DFT results

Ta$_2$V$_2$CN$_3$ (space group No. 42); DFT-PBE; C–neighbour distance averaged over the 6 closest atoms: 2.172 Å
Ta$_2$V$_2$C$_3$N (space group No. 42); DFT-PBE; C–neighbour distance averaged over the 6 closest atoms: 2.193 Å
Hf$_2$Ti$_2$NbC$_4$N (space group No. 44); DFT-r2SCAN; C–neighbour distance averaged over the 6 closest atoms: 2.234 Å
Ta$_5$NbC$_2$N (space group No. 1); DFT-PBE; C–neighbour distance averaged over the 6 closest atoms: 2.184 Å